DFT results

Within r²SCAN on HSE06 geometries, Cl_{i} in diamond cubic Si (charge 0, spin 1/2, about C2 symmetry, nucleus: Si with 4 Si at 2.35 to 2.36 Å, 3.25 Å from the atom with the most spin, mean of 2 alike) (remark: the cell is far too small for this state; sensitive to the k-mesh; the isotropic part lacks core polarization) is found to have an isotropic HFCC of ²⁹Si of -17.6 MHz and a ²⁹Si anisotropic hyperfine parameter b (with A∥ = a + 2b) of 0.56 MHz. The H_{i}-Ga_{Si} complex in 4H-SiC (4H polytype, charge -1, spin 1/2, on the quasi-cubic site of Si, about Cs symmetry, nucleus: Si with 4 C at 1.85 to 1.90 Å, 3.9 Å from the atom with the most spin, mean of 2 alike) was studied in PBEsol on HSE06 geometries (remark: this charge is never the stable one; the isotropic part lacks core polarization), where its isotropic HFCC of ²⁹Si equals -32.1 MHz and its ²⁹Si anisotropic hyperfine parameter b (with A∥ = a + 2b) equals -3.84 MHz. Within DFT-HSE06, Nb_{Si} in zinc-blende Si0.5Ge0.5 in F-43m (an ordered alloy, charge -1, spin 1, about Td symmetry, nucleus: Si with 4 Ge at 2.39 to 2.40 Å, 7.87 Å from the atom with the most spin, mean of 12 alike) (remark: the isotropic part lacks core polarization) is found to have an isotropic HFCC of ²⁹Si of -0.59 MHz and a ²⁹Si anisotropic hyperfine parameter b (with A∥ = a + 2b) of 0.06 MHz. Within r²SCAN on HSE06 geometries, the P_{Si}-F_{O} complex in Si2N2O in Cmc21 (charge +1, spin 1/2, about C1 symmetry, nucleus: Si with 1 O at 1.61 Å and 3 N at 1.71 to 1.76 Å, 3.07 Å from the atom with the most spin) (remark: the isotropic part lacks core polarization) is found to have an isotropic HFCC of ²⁹Si of -10.7 MHz and a ²⁹Si anisotropic hyperfine parameter b (with A∥ = a + 2b) of -1.27 MHz. Within r²SCAN on HSE06 geometries, the Si_{N}-C_{N} complex in β-Si3N4 (charge +1, spin 1/2, on the N site with 3 Si at a mean 1.73 Å and the N site with 3 Si at a mean 1.73 Å, about C1 symmetry, nucleus: Si with 3 N at 1.70 to 1.72 Å and 1 Si at 2.21 Å, 2.21 Å from the atom with the most spin) (remark: this charge is never the stable one; the isotropic part lacks core polarization) is found to have an isotropic HFCC of ²⁹Si of -26.9 MHz and a ²⁹Si anisotropic hyperfine parameter b (with A∥ = a + 2b) of -4.91 MHz. The Ga_{Si}-Al_{Si} complex in quartz (SiO2) in P3221 (charge -1, spin 1/2, about C1 symmetry, nucleus: Si with 4 O at 1.58 to 1.62 Å, 3.4 Å from the atom with the most spin) was studied in DFT-HSE06 (remark: the isotropic part lacks core polarization), where its isotropic HFCC of ²⁹Si equals 0.97 MHz and its ²⁹Si anisotropic hyperfine parameter b (with A∥ = a + 2b) equals -0.38 MHz. Within DD-PBE0 on HSE06 geometries, N on O's site next to Si on Y's site in cubic Y2O3 in Ia-3 (charge +3, spin 1/2, on the Y site with 6 O at a mean 2.28 Å, about C1 symmetry, nucleus: Si with 3 O at 1.64 to 1.66 Å and 1 N at 1.81 Å, part of the defect, 1.81 Å from the atom with the most spin) (remark: the isotropic part lacks core polarization) is found to have an isotropic HFCC of ²⁹Si of 27.5 MHz and a ²⁹Si anisotropic hyperfine parameter b (with A∥ = a + 2b) of 0.42 MHz.